First-principles data

* initially bare α-quartz SiO2(0001), closed by siloxane bridges, after adsorbing 3.5 HCl per nm², removal of one surface atom as H2O(g), 1.44 nm² cell: RPBE//r2SCAN+rVV10 (remark: not checked against measurements; a rebuilt layer, which a real surface needn't reach; an upper bound) ΔE_rem (minimum over sites found, any ligands supplied by the surface) 0.76 eV
* amorphous Si2N2O whose surface holds 1.7 NH2, 3.4 OH and 3.4 NH per nm², following adsorption of 0.8 HF per nm², removal of one surface atom as H2O(g), surface area of 1.18 nm² per cell: RPBE//r2SCAN+rVV10 (remark: not checked against measurements; a rebuilt layer, which a real surface needn't reach; an upper bound; one patch of a glass that a learned potential made; the starting surface has a lower form) ΔE_rem (minimum over sites found, any ligands supplied by the surface) 3.03 eV
* H-passivated 4H-SiC(000-1), one H on each outermost C, after 2.0 HF per nm² have been taken up, removal of one surface atom as SiF(g), surface area of 0.98 nm² per cell: rev-vdW-DF2//r2SCAN+rVV10 (remark: not checked against measurements; a rebuilt layer, which a real surface needn't reach; an upper bound; on the hexagonally stacked one of this polytype's two terraces) ΔE_rem (minimum over sites found, any ligands supplied by the surface) 8.76 eV
* initially bare GaAs(110), after adsorbing 8.9 Cl per nm², removal of one surface atom as AsCl3(g), 1.35 nm² cell: rev-vdW-DF2//r2SCAN+rVV10 (remark: not checked against measurements; a rebuilt layer, which a real surface needn't reach; an upper bound) ΔE_rem (minimum over sites found, any ligands supplied by the surface) 2.54 eV
* (100) surface of Si0.5Ge0.5, reconstructed p(2×2) with buckled dimers and initially bare, after adsorbing 9.8 H per square nanometre, removal of one surface atom as GeH4(g), surface area of 1.23 nm² per cell: rev-vdW-DF2//r2SCAN+rVV10 (remark: not checked against measurements; a rebuilt layer, which a real surface needn't reach; an upper bound; one random arrangement of the alloy) ΔE_rem (minimum over sites found, any ligands supplied by the surface) 2.94 eV
* Au(100) surface carrying 3.0 adsorbed sulfur atoms per nm², with no termination before adsorption, removal of one surface atom as Au(g), surface area of 1.34 nm² per cell: RPBE//r2SCAN+rVV10 (remark: not checked against measurements; an upper bound) ΔE_rem (minimum over sites found, any ligands supplied by the surface) 2.44 eV
* initially bare cubic TaN(100), after replacing 2.6 N per nm² by 2 O each, removal of one surface atom as Ta(g), surface area of 0.77 nm² per cell: r2SCAN+rVV10 (remark: not checked against measurements; a rebuilt layer, which a real surface needn't reach; an upper bound; r2SCAN+rVV10's magnetism here may be an artefact; the starting surface has a lower form) ΔE_rem (minimum over sites found, any ligands supplied by the surface) 9.50 eV
* initially bare tetragonal SrTiO3(001), SrO-ended, after adsorbing 2.5 HCl per nm², removal of one surface atom as SrCl2(g), 1.21 nm² cell: RPBE//r2SCAN+rVV10 (remark: not checked against measurements; an upper bound) ΔE_rem (minimum over sites found, any ligands supplied by the surface) 2.79 eV
* reconstructed clean β-Si3N4(0001) surface after adsorption of 12.0 Cl/nm², removal of one surface atom as SiCl4(g), surface area of 1.50 nm² per cell: RPBE//r2SCAN+rVV10 (remark: not checked against measurements; a rebuilt layer, which a real surface needn't reach; an upper bound) ΔE_rem (minimum over sites found, any ligands supplied by the surface) 1.86 eV
* GaN(0001), with NH2 on three in four of the top Ga atoms and NH3 on the rest, after replacing 5.7 NH2 per nm² by Br, removal of one surface atom as GaBr3(g), 1.05 nm² cell: RPBE//r2SCAN+rVV10 (remark: not checked against measurements; a rebuilt layer, which a real surface needn't reach; an upper bound; the polar slab has an unscreened field) ΔE_rem (minimum over sites found, any ligands supplied by the surface) 2.01 eV
* reconstructed hydroxylated hexagonal La2O3(0001) with OH groups after adsorption of 5.0 HF/nm², removal of one surface atom as H2O(g), surface area of 1.20 nm² per cell: HSE06//r2SCAN+rVV10 (remark: not checked against measurements; a rebuilt layer, which a real surface needn't reach; an upper bound) ΔE_rem (minimum over sites found, any ligands supplied by the surface) 1.39 eV
* InP(110) + 12.2 I/nm² (adsorbed on the bare surface), removal of one surface atom as InI3(g), surface area of 1.47 nm² per cell: r2SCAN+rVV10 (remark: not checked against measurements; a lower structure may exist; a rebuilt layer, which a real surface needn't reach; an upper bound) ΔE_rem (minimum over sites found, any ligands supplied by the surface) 1.64 eV
* W(110)-(2×1)-O (0.5 ML, threefold hollow sites) after adsorption of 21.2 F atoms/nm², removal of one surface atom as WO2F2(g), surface area of 1.13 nm² per cell: RPBE//r2SCAN+rVV10 (remark: not checked against measurements; a rebuilt layer, which a real surface needn't reach; an upper bound) ΔE_rem (minimum over sites found, any ligands supplied by the surface) 1.77 eV
* initially bare amorphous InGaZnO4, after adsorbing 6.0 HBr per nm², removal of one surface atom as GaBr3(g), 1.16 nm² cell: RPBE//r2SCAN+rVV10 (remark: not checked against measurements; a rebuilt layer, which a real surface needn't reach; an upper bound; one patch of a glass that a learned potential made) ΔE_rem (minimum over sites found, any ligands supplied by the surface) 0.87 eV
* Ta(110) surface carrying 4.3 adsorbed oxygen atoms per nm², with no termination before adsorption, removal of one surface atom as Ta(g), surface area of 0.92 nm² per cell: RPBE//r2SCAN+rVV10 (remark: not checked against measurements; an upper bound) ΔE_rem (minimum over sites found, any ligands supplied by the surface) 8.30 eV
* initially bare Ir(111), after adsorbing 7.9 O per nm², removal of one surface atom as IrO3(g), 0.76 nm² cell: r2SCAN+rVV10 (remark: not checked against measurements; an upper bound) ΔE_rem (minimum over sites found, any ligands supplied by the surface) 6.46 eV
* initially clean Si(111)-(2×2) adatom–rest-atom surface after adsorption of 2.6 F atoms per nm², removal of one surface atom as SiF2(g), surface area of 1.53 nm² per cell: r2SCAN+rVV10 (remark: not checked against measurements; a rebuilt layer, which a real surface needn't reach; an upper bound) ΔE_rem (minimum over sites found, any ligands supplied by the surface) 3.86 eV
* Ge(110), with one H on each top Ge atom, after adsorbing 17.7 O per nm², removal of one surface atom as Ge(g), 1.36 nm² cell: RPBE//r2SCAN+rVV10 (remark: not checked against measurements; a rebuilt layer, which a real surface needn't reach; an upper bound) ΔE_rem (minimum over sites found, any ligands supplied by the surface) 6.75 eV
* Ag(111) surface carrying 13.9 adsorbed fluorine atoms per nm², with no termination before adsorption, removal of one surface atom as Ag(g), surface area of 0.86 nm² per cell: rev-vdW-DF2//r2SCAN+rVV10 (remark: not checked against measurements; a rebuilt layer, which a real surface needn't reach; an upper bound) ΔE_rem (minimum over sites found, any ligands supplied by the surface) 2.98 eV
* Ru(10-10) surface carrying 26.2 adsorbed fluorine atoms per nm², with no termination before adsorption, removal of one surface atom as RuF5(g), surface area of 0.92 nm² per cell: RPBE//r2SCAN+rVV10 (remark: not checked against measurements; a rebuilt layer, which a real surface needn't reach; an upper bound; its electronic state is in doubt) ΔE_rem (minimum over sites found, any ligands supplied by the surface) 0.54 eV
* Rh(100) surface carrying 0.9 adsorbed iodine atoms per nm², with no termination before adsorption, removal of one surface atom as Rh(g), surface area of 1.15 nm² per cell: RPBE//r2SCAN+rVV10 (remark: not checked against measurements; an upper bound) ΔE_rem (minimum over sites found, any ligands supplied by the surface) 5.48 eV
* initially bare ZrN(100) in which 4.8 N per nm² have been substituted by O, removal of one surface atom as NO(g), surface area of 0.84 nm² per cell: rev-vdW-DF2//r2SCAN+rVV10 (remark: not checked against measurements; an upper bound) ΔE_rem (minimum over sites found, any ligands supplied by the surface) 10.70 eV
* 3.6 S atoms nm⁻² on initially bare CoSi2(111) ending in a Si-Co-Si trilayer, removal of one surface atom as SiS(g), surface area of 1.10 nm² per cell: r2SCAN+rVV10 (remark: not checked against measurements; a rebuilt layer, which a real surface needn't reach; an upper bound) ΔE_rem (minimum over sites found, any ligands supplied by the surface) 3.33 eV
* F-substituted rutile SnO2(110) (initially bare, 4.7 O/nm² replaced, 2 F per O), removal of one surface atom as SnF4(g), surface area of 1.29 nm² per cell: rev-vdW-DF2//r2SCAN+rVV10 (remark: not checked against measurements; an upper bound; sensitive to the slab's thickness) ΔE_rem (minimum over sites found, any ligands supplied by the surface) 5.76 eV
* Al(100) surface carrying 0.8 adsorbed iodine atoms per nm², with no termination before adsorption, removal of one surface atom as Al(g), surface area of 1.27 nm² per cell: r2SCAN+rVV10 (remark: not checked against measurements; an upper bound) ΔE_rem (minimum over sites found, any ligands supplied by the surface) 3.89 eV
* initially clean α-Al2O3(1-102) surface after adsorption of 6.6 HBr molecules per nm², removal of one surface atom as H2O(g), surface area of 1.22 nm² per cell: r2SCAN+rVV10 (remark: not checked against measurements; a rebuilt layer, which a real surface needn't reach; an upper bound) ΔE_rem (minimum over sites found, any ligands supplied by the surface) 2.67 eV
* HBr-adsorbed rutile GeO2(110) (surface density 1.9 HBr nm⁻², no preadsorbed species), removal of one surface atom as H2O(g), surface area of 1.07 nm² per cell: HSE06//r2SCAN+rVV10 (remark: not checked against measurements; an upper bound; sensitive to the slab's thickness) ΔE_rem (minimum over sites found, any ligands supplied by the surface) 3.85 eV
* AlN(0001) surface precovered with 3/4 ML NH2 and 1/4 ML NH3 atop Al, with 4.0 HCl per nm² then adsorbed, removal of one surface atom as AlCl3(g), surface area of 1.00 nm² per cell: HSE06//r2SCAN+rVV10 (remark: not checked against measurements; an upper bound; the polar slab has an unscreened field) ΔE_rem (minimum over sites found, any ligands supplied by the surface) 6.39 eV
* initially bare TiN(100), after adsorbing 1.4 S per nm², removal of one surface atom as TiS(g), 0.71 nm² cell: r2SCAN+rVV10 (remark: not checked against measurements; a rebuilt layer, which a real surface needn't reach; an upper bound) ΔE_rem (minimum over sites found, any ligands supplied by the surface) 7.50 eV
* NbN(100), starting from the clean surface, with 7.7 N per nm² each exchanged for 3 F, removal of one surface atom as NF3(g), surface area of 0.78 nm² per cell: r2SCAN+rVV10 (remark: not checked against measurements; a rebuilt layer, which a real surface needn't reach; an upper bound; r2SCAN+rVV10's magnetism here may be an artefact; the slab may be too thin) ΔE_rem (minimum over sites found, any ligands supplied by the surface) 14.78 eV
* initially bare Mo(100), after adsorbing 7.6 Br per nm², removal of one surface atom as Mo(g), 0.79 nm² cell: r2SCAN+rVV10 (remark: not checked against measurements; an upper bound; r2SCAN+rVV10's magnetism here may be an artefact) ΔE_rem (minimum over sites found, any ligands supplied by the surface) 6.45 eV
* 3.7 HF/nm² adsorbed on hydroxylated monoclinic ZrO2(001) with an initial bridging-OH coverage of 7.5 nm⁻², removal of one surface atom as H2O(g), surface area of 1.07 nm² per cell: rev-vdW-DF2//r2SCAN+rVV10 (remark: not checked against measurements; an upper bound) ΔE_rem (minimum over sites found, any ligands supplied by the surface) 1.08 eV